DFT results

| formula | system | theory | remark | result |
|---|---|---|---|---|
| the reaction CH2CHO* → CHCHO* + H* on W(110) | - | r²SCAN+rVV10//rev-vdW-DF2 | not checked against measurements | reaction energy at infinite separation of the adsorbed species -0.71 eV |
| CHCHCHC adsorbed on Si-terminated ZrSi2(021) (axes c < a < b) | - | rev-vdW-DF2 | - | Bader charge on the adsorbate (net) -2.67 e; work function change upon adsorption at one adsorbate per 0.92 nm² -0.58 eV; highest harmonic wavenumber of the adsorbate 3092 cm-1 |
| Sn_Ga with added H near the a-HfO₂/a-InGaZnO₄ interface | depth in a-InGaZnO₄ = 6.2 Å, relative to interface 1 | r²SCAN | one site in one model; shallow levels aren't counted | stable charge state across the a-InGaZnO₄ band gap 2 e |
| corundum (Al₂O₃) | O interstitial (Oᵢ), net magnetization 1 μB (q = +1), 0 μB (q = 0) | DD-r²SCAN | such values missed their lab check | lattice relaxation energy in charge state +1, starting from the relaxed structure of charge state 0 1.79 eV; Huang–Rhys factor on the q = +1 potential energy surface, starting from the q = 0 structure 37; effective vibrational energy ħΩ of the charge +1 state along the +1/0 configuration coordinate 42 meV; lattice relaxation energy in charge state 0, starting from the relaxed structure of charge state +1 1.90 eV; Huang–Rhys factor on the q = 0 potential energy surface, starting from the q = +1 structure 31; effective vibrational energy ħΩ of the charge 0 state along the +1/0 configuration coordinate 56 meV |